When the band of the Si-O stretch of OH bonded to Hf and Si (mixed with the motion of the slab's own bonds; one mode per cell) at the reacting site before the step O-HfCl3* + H2O → O-HfCl2(OH)* + HCl (earlier: HfCl4 binds at O-H and loses Cl as HCl) on OH-terminated α-cristobalite SiO₂(101) with 4.9 single Si-OH groups per nm² (1.6 nm² cell) is calculated with r2SCAN+rVV10 (remark: such values missed their lab check in r2SCAN+rVV10; less sure, as it couples to atoms that were held), the harmonic wavenumber is 829 cm-1 and the harmonic wavenumber with D in place of H is 808 cm-1.
When a free-standing (101) film of 6 cation layers cut from polar orthorhombic (Pmn21) HfO2 (indexed on a 3.4 × 5.1 × 3.8 Å cell, with 1 × (F⁻ added on the positive face and O replaced by F on the negative face) per 26 Å² cell) is calculated with PBEsol on r2SCAN+rVV10 geometries (remark: not checked against measurements; it may have no barrier to the lower form; only metastable), the vacuum level at the polarization's positive face minus that at its negative face is -0.01 eV.
When the etch step (*Si)SiF3 + H2O(g) → *SiH + SiF3(OH)(g) (H2O breaking the last Si-Si back bond; once the site has reacted with 2 HF) on H/Si(110) at a coverage of one H on every top-layer Si atom (1.25 nm² cell) is calculated with HSE06-D3(BJ)//r2SCAN+rVV10 with a ωB97M-V cluster correction (remark: r2SCAN+rVV10 missed its lab check on barriers), the activation barrier (from the adsorbed state) is 1.14 eV and the transition-state energy (relative to the separated reactants) is 0.99 eV.
When a substitutional Ti impurity at the Mo site in 2H-MoS₂ (with the pure elements as reservoirs) is calculated with rev-vdW-DF2 with HSE06 band edges (remark: not checked against measurements), the formation energy with Fermi level in mid gap is -0.83 eV and the most stable charge with Fermi level in mid gap is -1 e.
When the reaction Al(OH)2* + F* → Al vacancy + AlF(OH)2(g) at a top Al atom (originally bonded to 3 O and 3 F) on fluorinated α-Al₂O₃(0001) with 15.3 F/nm² (1.37 nm² cell) is calculated with RPBE//r2SCAN+rVV10 (remark: not checked against measurements), the desorption energy of the etch product is 2.56 eV.
When the gas-phase dissociative electron attachment e⁻ + GeF3Cl → GeF3 + Cl⁻ is calculated with ωB97M-V//ωB97X-D3(BJ) (remark: not checked against measurements), the thermochemical threshold energy at 0 K is 0.37 eV.
We ran r2SCAN+rVV10 on MoO2Cl2 adsorbed on a full inhibitor layer of aniline (bound by aniline → C6H6N* + ½ H2; 2.6 per nm²) on clean Mo(110) (1.54 nm² cell) (remark: not checked against measurements; the adsorbed precursor is ionized, so this holds only at about one per cell) and found that its molecular adsorption energy (negative if bound) is -1.15 eV.
We ran HSE06 on r2SCAN geometries on an In atom (neighbours O at 2.10, 2.12, 2.17, 2.21 and 2.41 Å; nearest metal In at 3.18 Å; 2.02 Å from the defect) at an O vacancy (charge +1; the missing O was bonded to 2 In and 1 Zn; nearest metals Zn at 1.9 Å, In at 2.0 Å, In at 2.0 Å, Ga at 3.3 Å and Zn at 3.6 Å) in a-InGaZnO₄ cooled at a rate of 3 × 10¹² K/s (remark: a learned potential made the glass; this form is never the stable one in HSE06) and found that its net s spin on the atom (in its PAW sphere) is 0.048 electrons, its net p spin on the atom (in its PAW sphere) is 0.028 electrons and its net d spin on the atom (in its PAW sphere) is 0.008 electrons.
When Pd at an interstitial site in cubic AlAs is calculated with r2SCAN with HSE06 band edges (remark: a lower state may be missing; less sure for a partly filled d or f shell), the transition level above valence band (+1/0) is 0.35 eV and the transition level below conduction band (+1/0) is 1.74 eV.
When wurtzite Zn₀.₆₇Mg₀.₃₃O doped with Hf (4.17% of cation sites), charge-compensated by cation vacancies (4.17% of cation sites) (stress-free, one quasi-random Zn28Mg16Hf2O48 cell) is calculated with DFT-PBEsol (remark: not checked against measurements), the longitudinal sound speed along c at open circuit is 5.47 km/s.
We ran hybrid DFT (HSE06) on a Si dangling bond (backed by three O) with added O near the interface of SiO2 on the polar faces of 4H-SiC (4.6 Å into the amorphous SiO2 from interface 1, the Si face, (0001), of 4H-SiC against SiO2) (remark: one site in one model; the passivant also bonds to other atoms) and found that its net spin moment (charge state -1) is 0.00 μB, its length of the O atom's shortest bond, to Si (charge state -1) is 1.61 Å and its intrinsic atomic orbital (IAO) charge of the O atom (charge state -1) is -0.92 e.
When the gas-phase DEA reaction ZrS₂ + e⁻ → ZrS⁻ + S is calculated with CCSD(T)//ωB97X-D3(BJ) (remark: not checked against measurements), the thermochemical threshold energy at 0 K is 3.56 eV.
When one Ta atom on free-standing monolayer GaSe with one Se vacancy in the upper face is calculated with rev-vdW-DF2 on r2SCAN+rVV10 geometries (remark: the same calculation in r2SCAN+rVV10 missed its lab check; the atom pulls one of the sheet's from its place), the binding energy (at its deepest site, against the free atom, positive if bound) is 6.58 eV, the energy relative to the free atom (at the transition state for passing through) is -4.57 eV, the energy relative to an adatom on the pristine sheet (at its deepest site) is -5.15 eV and the energy relative to an adatom on the pristine sheet (at the transition state for passing through) is -3.14 eV.
We ran optB88-vdW//rev-vdW-DF2 on the reaction cyclo[CH2CH2CHCHCH]* → CpH* + H* on Si-terminated C54-TiSi2(111) (remark: the same calculation in rev-vdW-DF2 missed its lab check) and found that its activation barrier from the adsorbed reactant is 0.77 eV.
When an O vacancy defect in tetragonal HfSiO₄ in I4₁/amd (net spin 1 μB at charge +1 and 0 μB at charge 0) is calculated with hybrid DFT (HSE06) (remark: one charge is never the lowest (negative U)), the transition level above valence band (+1/0) is 3.05 eV and the transition level below conduction band (+1/0) is 4.19 eV.
We ran ωB97X-D3(BJ) on the gas-phase silylation Mo(N(CH3)2)4 + SiH4 → Mo(N(CH3)2)3(SiH3) + HN(CH3)2 and found that its Mo-N distance (reacting bond in the first reactant) is 1.93 Å, its Mo-N Mayer bond order (reacting bond in the first reactant) is 0.96, its Hirshfeld charge on the Mo in the first reactant is 0.64 e, its H-Si distance (reacting bond in the second reactant) is 1.48 Å and its H-Si Mayer bond order (reacting bond in the second reactant) is 0.96.
We ran LAK on tetragonal intermetallic MgAl₂ in I4₁/amd (r2SCAN structure) and found that its mean Fermi velocity is 12.3 ×10⁵ m/s.
When SiH₂Cl₂ adsorbed on the (0001) face of β-Si₃N₄ carrying 6.0 × 10¹⁴ cm⁻² OH and 6.0 × 10¹⁴ cm⁻² NH (coverage 0.67 per nm², intact) is calculated with r2SCAN+rVV10 (remark: not checked against measurements; the surface is metastable, as it has a lower form), the adsorption energy (negative if bound) is -0.42 eV.
When wurtzite AlN with Be on 12.5% of the cation sites and Ge on 12.5% of the cation sites (stress-free, one quasi-random Al36Be6Ge6N48 cell) is calculated with hybrid DFT (HSE06) (remark: not checked against measurements), the lattice constant a is 3.077 Å and the lattice constant c is 4.937 Å.
When the reaction SiCl2N(C(CH3)(NCH3))(CH3)* → Me-amd* + SiCl2* on Ru/Si-terminated CsCl-type RuSi(110) (Me-amd: N,N'-dimethylacetamidinate) is calculated with harmonic transition-state theory on optB88-vdW//rev-vdW-DF2 (remark: the same calculation in rev-vdW-DF2 missed its lab check on barriers; a lower minimum than the products' lies just after the saddle), the log10 of the backward rate constant in s⁻¹ (300 °C, per site at unit coverages) is 11.1.
When an In dangling bond (backed by two P and one O) near the interface of Al2O3 on In-terminated InP(001) (0.4 Å into the InP from interface 1, the upper cation-terminated (001) face of InP against Al2O3) is calculated with TASK (remark: one site in one model; includes a wider rearrangement of the stack; the same calculation in HSE06 failed its lab check on Si and SiC), the transition level above valence band of InP (+1/0) is 1.03 eV.
We ran CCSD(T)//PBE0-D3(BJ) on the gas-phase reaction TiMe4 + HF → TiMe3F + CH4 (remark: not checked against measurements) and found that its reaction enthalpy at 298 K is -226.9 kJ/mol.
When a polar Pca2_1 ZrO₂(001) slab between the (110) faces of two tungsten electrodes shorted together (6 cation planes thick, bcc W strained to fit the film, abrupt single-domain model, polarization counted from cubic fluorite) is calculated with r2SCAN+rVV10 (remark: not checked against measurements), the lower principal strain of the electrode to fit the film (positive if tensile) is 0.8 % and the higher principal strain of the electrode to fit the film (positive if tensile) is 2.6 %.
When an unsupported 6-cation-layer (101) slab cleaved from ferroelectric o-ZrO₂ (Pca21) (polar axis c, with 3 H2O taken up on each face and 1 × (H⁺ taken off on the positive face and H⁺ added on the negative face) per 37 Å² cell) is calculated with r2SCAN+rVV10 (remark: not checked against measurements), the effective coordination number in cation layer 1 (counted from the polarization's positive face) is 6.1, the effective coordination number in cation layer 2 (counted from the polarization's positive face) is 7.1, the effective coordination number in cation layer 3 (counted from the polarization's positive face) is 6.8, the effective coordination number in cation layer 4 (counted from the polarization's positive face) is 6.7, the effective coordination number in cation layer 5 (counted from the polarization's positive face) is 6.6 and the effective coordination number in cation layer 6 (counted from the polarization's positive face) is 6.4.
When polar o-Hf₀.₅Zr₀.₅O₂ with 18.8% of the cations replaced by Dy and 4.69% of the O sites left vacant as compensation (stress-free, one quasi-random Hf13Zr13Dy6O61 cell) is calculated with DFT (r2SCAN) (remark: not checked against measurements; the polar phase is strongly distorted; a more distorted form of the stress-free polar phase is lower), the mean optical permittivity is 4.66.
We ran ωB97M-V//ωB97X-D3(BJ) on gaseous PhPO3H2 (name: phenylphosphonic acid) (remark: not checked against measurements; the ion is at best metastable) and found that its adiabatic electron affinity is -0.07 eV and its anion vertical detachment energy is 0.34 eV.
We ran scalar-relativistic LDA on an isolated pair of neutral O and W atoms (lowest electronic state found, spin-unrestricted) (remark: unlike r2SCAN's) and found that its net number of unpaired spins (1 Å apart) is 2, its net number of unpaired spins (1.1 Å apart) is 2, its net number of unpaired spins (1.2 Å apart) is 2, its net number of unpaired spins (1.3 Å apart) is 2, its net number of unpaired spins (1.4 Å apart) is 2 and its net number of unpaired spins (1.5 Å apart) is 2.
We ran PBEsol + Landauer transport on the sulfur-containing Σ = 7 (321)[1̄11] symmetrical tilt boundary in face-centred cubic Rh (substituting for Rh, 3.7 solute atoms per nm²) (remark: the same calculation in r2SCAN missed its lab check on pure metals' clean boundaries; the solute changed the boundary's structure; may not be converged) and found that its specific resistance added to the clean boundary's is 0.045 fΩ m², its specific resistance is 0.552 fΩ m², its mean electron reflection probability is 55.9 % and its Landauer conductance per area is 1.012 ×10¹⁵ S/m².
We ran DFT (r2SCAN) on an In atom (bonded to 6 O; 3.35 Å from the defect) at interstitial H (charge -1; as H on metal; nearest metals Zn at 1.6 Å, Zn at 1.7 Å, In at 3.0 Å, Zn at 3.3 Å and In at 3.4 Å) in amorphous In-Zn oxide (In:Zn = 2:1) (remark: not checked against measurements; a learned potential made the glass; usually not the lowest form at this charge; without the cell's charged background, about 0.2 eV higher per unit of positive charge; with the core hole its sign may differ) and found that its initial-state In 1s binding-energy shift (relative to its element's mean in the defect-free film) is 0.14 eV and its initial-state In 1s binding-energy shift (relative to the same atom without the defect) is 0.04 eV.
We ran r2SCAN-D4//ωB97X-D3(BJ) on the gas-phase dissociative electron attachment e⁻ + SiMe3(NMe2) → SiMe3⁻ + NMe2 (remark: not checked against measurements) and found that its thermochemical threshold energy at 0 K is 3.01 eV.
We ran DFT (LDA) on wurtzite Al0.75Sc0.25N with Mg on 4.17% of the cation sites and O on 4.17% of the anion sites (stress-free, one quasi-random Al34Sc12Mg2N46O2 cell, single domain) (remark: not checked against measurements) and found that its elastic constant C11 is 316 GPa, its elastic constant C12 is 153 GPa, its elastic constant C13 is 135 GPa, its elastic constant C33 is 217 GPa and its elastic constant C44 is 100 GPa.
When tetragonal LaNiPO in P4/nmm (r2SCAN structure) is calculated with LAK, the ballistic conductance per area (across the (001) plane) is 0.0359 ×10¹⁵ S/m², the ballistic conductance per area (across the (100) plane) is 0.573 ×10¹⁵ S/m², the ballistic conductance per area (across the (110) plane) is 0.529 ×10¹⁵ S/m², the ballistic conductance per area (across the (101) plane) is 0.515 ×10¹⁵ S/m² and the ballistic conductance per area (across the (111) plane) is 0.500 ×10¹⁵ S/m².